Computed values

| crystal | symmetry | case | functional | remark | result |
|---|---|---|---|---|---|
| Ru(Me-amd)2 adsorbed on Ru/Si-terminated CsCl-type RuSi(110) | - | Me-amd: N,N'-dimethylacetamidinate | rev-vdW-DF2 | - | minimum bond length from adsorbed-species ruthenium to surface silicon 2.27 Å; shortest bond from adsorbate Ru to surface Ru 2.78 Å; minimum bond length from adsorbed-species nitrogen to surface ruthenium 2.16 Å; length of the Ru–N bond in the adsorbed state 2.07 Å; longest C-N bond length in the adsorbate 1.48 Å; d_C–C of the adsorbed species 1.51 Å |
| tin-doped HfO2, monoclinic P21/c polymorph, 6.25% cation-site doping | - | epitaxially strained to the (111) plane of the polar phase at 0% biaxial strain, in its own lowest-energy orientation, single Hf30Sn2O64 SQS | PBEsol | not checked against measurements | mean static relative permittivity at constant strain 24.7; clamped out-of-plane static permittivity, long axis ≈55° and twofold axis ≈55° from the film normal, normal within its acute angle 20.7; average ion-clamped dielectric constant ε_∞ 4.93; lowest principal clamped static permittivity ε^S 15.6; middle principal static relative permittivity at fixed strain 22.7; largest eigenvalue of the static dielectric tensor at fixed strain 35.6 |
| As2Mo | C2/m, no. 12 | crystal structure from r²SCAN, cell edges b, c, a in order of increasing length | r²SCAN with spin–orbit coupling + Boltzmann transport with a constant relaxation time | the same calculation in r2SCAN missed its lab check on Hall coefficients for a constant mean free path; a component's sign depends on the scattering that is assumed; so anisotropic that a polycrystal's value can lie far from the mean | ordinary R_H at 295 K (low-field limit, directional average, negative if electron-like) -0.294 ×10⁻¹⁰ m³/C |
| Cl-covered Si(111) | - | reaction P(SiH3)3(g) + Cl* → P(SiH3)2* + SiH3Cl(g) (exchange with a surface group; the two bonds swap partners) at a surface Si atom, 1.15 nm² cell | r²SCAN+rVV10 | - | saddle-point distance R(P···Si) of the bond formed in the reaction 2.43 Å; saddle-point distance R(Si···Cl) of the bond formed in the reaction 2.37 Å; TS bond length of the scissile P-Si bond 2.39 Å; TS bond length of the scissile Si-Cl bond 3.72 Å |
| an adlayer of Cp on Ni/Si-terminated NiSi(010) (axes b < a < c) | - | 1.73 nm² cell | RPBE//rev-vdW-DF2 | not checked against measurements | average formation energy per adsorbate at a coverage of 4.0 nm⁻², relative to gas-phase CH4 and H2 7.02 eV |
| hydroxylated monoclinic HfO2(001) surface (7.6 bridging OH/nm²) | - | C atom (in C2H3O2; bonded to 2 O and C) of reacted acetic acid (split into C2H3O2 (on Hf) and H (on O)), at a coverage of 0.95/nm² | PBEsol ΔSCF on r²SCAN+rVV10 geometries | its lab check passed, but had no case like this; other products may be lower; less sure, as electrons probably drifted into a level that the hole pulls down | C 1s XPS peak position on a binding-energy scale zeroed at the adsorbate-free surface's vacuum level and calibrated with one measured line 293.47 eV |
| gas-phase dissociative ionization e⁻ + Ir(allyl)(CO) → Ir(CO) + allyl⁺ + 2 e⁻ | - | - | PBE0-D3(BJ)//ωB97X-D3(BJ) | not checked against measurements | thermodynamic threshold (T = 0 K) 11.14 eV |
| amorphous sp²-bonded BN | - | one Ar atom, at one cell's lowest site, centred 2.85 Å from the nearest atom of the undisturbed glass, closest contact Ar to B 3.09 Å, at rest | r²SCAN+rVV10 | the glass is a bond-switching model; bonds of the glass change; counted from a lower form of the glass | Bader atomic charge Q(Ar) -0.01 e; maximum atomic displacement of the glass 1.96 Å; glass strain energy 0.02 eV |
| β-Si3N4(0001) with 6.0 NH2 and 6.0 NH per nm² | - | F atom (in F4H2NW; bonded to W) of the adsorbed product of the step N-WF5* + NH3 → N-WF4(NH2)* + HF (earlier: WF6 binds at N-H and loses F as HF), coverage 0.67 per nm² | r²SCAN+rVV10 | the product may have lower forms | r(F-W) 1.94 Å; z − z(top heavy atom of the adsorbate-free surface) 3.3 Å |
| Ta6S | P-1 | r2SCAN structure, axes a < c < b | HSE06 | - | ρλ product (constant mean free path, from the direction-averaged conductivity) 35.8 ×10⁻¹⁶ Ω m² |
| cubic Dy2O3 | - | Ta substitutional on Dy, Wyckoff 24d, CN = 6 (O), d_avg = 2.28 Å | HSE06 | spin-orbit coupling matters here, and is left out; less sure for a partly filled d or f shell; the host's gap may be too narrow | transition level ε(-1/0) measured from the VBM 5.17 eV; transition level ε(-1/0) measured down from the CBM 0.30 eV |
| AlRu | Pm-3m, no. 221 | isolated 0.78 nm thick (111) slab, 9 atomic layers thick, Al-terminated top and bottom, top side covered with 6.5 ordered N adatoms per nm², current in the [10-1] direction at 300 K | PBEsol on rescaled r²SCAN geometries | not checked against measurements | Sharvin conductance per unit width with E_F shifted by -0.2 eV 5.99 G₀/nm; Sharvin conductance per unit width with E_F shifted by -0.1 eV 5.28 G₀/nm; Sharvin conductance per unit width with E_F shifted by +0.1 eV 4.31 G₀/nm; Sharvin conductance per unit width with E_F shifted by +0.2 eV 4.83 G₀/nm |
| 4H-CSi | - | vanadium substitutional on Si paired with a Si antisite on the C site, polytype 4H, total charge Q = +1, local symmetry C_3v | RPBE at r²SCAN's lattice | - | average distance between the defect Si atom and 3 neighboring Si atoms 2.204 Å |
| wurtzite-structure Al0.75Sc0.25N with 8.33% of its cation sites occupied by Y | - | (0001) thin film under -3% biaxial strain, one quasirandom Al32Sc12Y4N48 supercell | r²SCAN+rVV10 | - | density 3.685 g/cm3; effective polar phonon frequency perpendicular to c 616 cm-1; effective frequency of polar phonons polarised along c 528 cm-1 |
| half-Heusler MgNiBi | F-43m | r2SCAN structure | LAK | - | Sharvin conductance per unit area through the (001) plane 0.666 ×10¹⁵ S/m²; Sharvin conductance per unit area through the (110) plane 0.654 ×10¹⁵ S/m²; Sharvin conductance per unit area through the (111) plane 0.684 ×10¹⁵ S/m² |
| α-GaN | - | Br substitutional on N | HSE06 | a further charge may be stable | upper limit of the stable charge-state range 2 e; lowest stable charge state 0.00 e |
| amorphous indium gallium zinc oxide with an atomic ratio of In:Ga:Zn = 10:1:1 | - | O atom (bonded to 3 In and 1 Ga at 1.97 to 2.26 Å), melt-quench model no. 3, without defects | LAK on r²SCAN geometries | such values missed their lab check; a learned potential made the glass | ¹⁷O quadrupole coupling constant (C_Q) 1.53 MHz |
| gaseous CI | - | - | ωB97M-V//PBE0-D3(BJ) | - | ground-state spin multiplicity (2S+1) 2 |
| ordered Hf0.5Zr0.5O2 | Pc, no. 7 | Pt interstitial, ordered alloy, at the energy minimum of the migration path | r²SCAN | a rival form or path lies close; not checked against measurements | lowest principal elastic dipole moment at charge +2 and E_F = E_v (positive sign: defect expands the lattice) 19.9 eV; second-largest principal value of the elastic dipole tensor P_ij at q = +2 with the Fermi level at the valence band edge (positive sign for expansion) 23.6 eV; maximum principal elastic dipole, charge +2, E_F − E_VBM = 0 (positive for expansion) 42.9 eV |
| CuNi2Ti | Pmmn, no. 59 | a < b setting | r²SCAN + Boltzmann transport | this method missed its lab check | a-axis phonon-limited resistivity at 295 K 10.3 micro-ohm cm; phonon-limited electrical resistivity along b at 295 K 12.4 micro-ohm cm; phonon-limited electrical resistivity along c at 295 K 27.8 micro-ohm cm; direction-averaged phonon-limited resistivity at 295 K 14.0 micro-ohm cm |
| 3-atom Rh cluster on the Cu(100) surface | - | energetically preferred 3D or upright adsorption geometry | r²SCAN+rVV10 | - | shortest Rh-Rh distance in the cluster 2.41 Å; nearest-neighbour distance to surface Cu 2.43 Å; Bader net charge on the supported cluster (positive = electron-deficient) -0.42 e; sum of the Hirshfeld spin moments of the cluster atoms 2.0 μB; cluster–substrate binding energy excluding the relaxation of the detached cluster (positive = bound) 6.28 eV |
| the reaction Rh(C2H5)F2* → RhF2* + C2H5* on Al/Rh-terminated RhAl(110) | - | - | r²SCAN+rVV10//rev-vdW-DF2 | the same calculation in rev-vdW-DF2 missed its lab check | activation energy (E_a) relative to the adsorbed reactant state 1.11 eV |
| half-Heusler MgNiSb | F-43m, no. 216 | - | PBEsol + Boltzmann transport with electron-phonon scattering | the same calculation in r2SCAN missed its lab check | resistivity due to electron-phonon scattering at 295 K 7.95 micro-ohm cm; phonon-limited electron mean free path at 295 K, calculated as ρλ divided by the phonon-limited resistivity 13.0 nm |
| AlCl3 adsorbed on zinc-blende ZnS(110), with one H2S for each top Zn, a third of them split into SH and H | - | undissociated, 0.82 molecules/nm² | rev-vdW-DF2//r²SCAN+rVV10 | not checked against measurements; counts from the monomer, though the vapour can be largely dimers | E_ads (negative for stable adsorption) -1.47 eV |
| interstitial H in amorphous InGaZnO4 of low density (5.24 g/cm³) | - | - | DD-PBE0 + transition-state theory with r²SCAN prefactors | a learned potential made the glass; the activation energy is too high, to judge by measurements | inter-sample standard deviation of the diffusivity activation energy, charge state +1, between 100 and 400 °C 0.17 eV |
| 4H-SiC (P63mc) with As on 1.56% of the Si sites (7.6×10²⁰ cm⁻³) | - | periodic array of neutral dopants, site beside 4 C (quasi-cubic), at the undoped r2SCAN lattice, site symmetry 3m, no spin-orbit coupling | HSE06 on r²SCAN geometries | not checked against measurements | computed band gap of the pristine host 3.136 eV |
| the gas-phase dissociative electron attachment e⁻ + MeSH → SMe⁻ + H | - | parent molecule: methanethiol | r²SCAN-D4//ωB97X-D3(BJ) | not checked against measurements | thermodynamic threshold (T = 0 K) 1.85 eV |
| monoclinic (P21/c) HfO2 with uncompensated vacancies on 1.56% of the O sites | - | clamped to the polar phase's (001) plane at -2% biaxial strain, in its own lowest orientation, Hf32O63 cell | HSE06 on r²SCAN+rVV10 geometries | not checked against measurements | computed band-gap energy (counting any defect levels) 2.67 eV |
| Pt(acac)2 adsorbed on Si-terminated PtSi(011) (axes b < a < c) | - | acac: acetylacetonate | r²SCAN+rVV10//rev-vdW-DF2 | the same calculation in rev-vdW-DF2 missed its lab check | adsorption energy (negative values indicate binding) -2.62 eV; formation energy relative to Pt(s), CH4(g), H2O(g) and H2(g) 11.13 eV |
| Ru(0001) (clean surface) | - | inhibitor layer of butylphosphonic acid (bound by BuPO3H2 → PC4H10O3* + ½ H2), in-plane cell area 1.57 nm² | optB88-vdW//r²SCAN+rVV10 | r2SCAN+rVV10 missed its lab check on layers' densities and losses | incremental reaction energy per molecule from 3.8 to 4.4 molecules per nm² -2.30 eV; incremental reaction energy per molecule from 4.4 to 5.1 molecules per nm² -1.57 eV; incremental reaction energy per molecule from 5.1 to 5.7 molecules per nm² -1.11 eV; incremental reaction energy per molecule from 5.7 to 6.3 molecules per nm² 3.41 eV |
| gaseous Al2(NHtBu)2Cl4 | - | from the crystal with space group P21/c, 2 formula units per primitive cell, hypothetical packing copied from the Ga analogue | rev-vdW-DF2 | - | dipole moment μ 0.00 D; smallest harmonic vibrational wavenumber ν̃_min 10 cm-1; d_avg(Al–Cl) 2.124 Å; d_avg(Al–N) 1.948 Å |
| isolated Cu atom on suspended defect-free single-layer h-BN, strained 2% biaxially in tension | - | relaxed adsorbed position, 72 atoms per periodic cell of the sheet | HSE06+rVV10 on r²SCAN+rVV10 geometries | - | energy of the highest occupied state referenced to the atom-side vacuum level -4.17 eV; lowest unoccupied eigenvalue aligned to the electrostatic vacuum potential on the atom's side -2.31 eV |